crystal & symmetry & system & functional & remark & E_f [eV atom⁻¹] \\
\hline
MoPt4S6Se4 & P3m1, trigonal & - & rSCAN & doubtful: it includes the strain energy of another functional's geometry & -0.44 \\
Hg2Zn4SeTe5 & P3m1, trigonal & - & PET-OMAD-S+D3(BJ) (machine-learned potential) & - & -0.23 \\
LaCrSe3 & R-3, rhombohedral & - & DFT-r2SCAN & - & -1.49 \\
C7H5As & Pc & - & r2SCAN+D3(BJ) & - & 0.26 \\
V3Nb3Ge2Si & P-62m, hexagonal & moments aligned ferromagnetically & LAK & doubtful: it includes the strain energy of another functional's geometry & -0.57 \\
Zr4Ag3Pd5Sn4 & P-43m & - & DFT-PBEsol & - & -0.54 \\
CdCu8 & I4/mmm & - & r2SCAN+SOC & - & 0.04 \\
Au5Al & P4/mmm & - & DFT (LDA) & - & -0.17 \\
Ni6AlTe2 & I4mm, tetragonal & - & vdW-DF & doubtful: it includes the strain energy of another functional's geometry & -0.11 \\
InBi3STe5 & Cm & - & rVV10 & - & -0.26 \\
B4PAsSb2 & Pmm2, orthorhombic & - & PET-MAD-S 1.6 (machine-learned potential) & - & 0.09 \\
TiTa4Cr5 & P4/mmm, tetragonal & - & DFT-PBEsol & - & 0.01 \\
C6Br4F8N2O6 & P-1, triclinic & - & rVV10 & - & -0.76 \\
WZn7 & Fm-3m, cubic & - & PET-OMAD-S (machine-learned potential) & - & 0.04 \\
Rb2HCl & P4/mmm, tetragonal & - & DFT-HSE06 & - & -1.09 \\
BaAuSn & Pmmm & - & DFT-PBEsol & - & -0.67 \\
ScAuGa & P-6m2, hexagonal & - & revTPSS & - & -0.76 \\
Ag7Ga3 & C2/m & - & DFT-PBEsol & - & -0.03 \\
Pt3Ni5 & R3m, rhombohedral & moments aligned ferromagnetically & DFT (LDA) & doubtful: it includes the strain energy of another functional's geometry & 0.10 \\
Cu5Zn2Al & I4/mmm, tetragonal & - & DFT-PBEsol & - & -0.15 \\
W2SnSe4Te2 & P3m1, trigonal & - & r2SCAN+rVV10 & - & -0.32 \\
U2Fe2Ga & P4/mbm, tetragonal & - & DFT-PBEsol & - & -0.18 \\
K2NbVS4 & P-6m2, hexagonal & - & DFT-HSE06 & doubtful: it includes the strain energy of another functional's geometry & -1.19 \\
CrIr4 & I4/m, tetragonal & - & rMS-RPBEl & doubtful: it includes the strain energy of another functional's geometry & -0.09 \\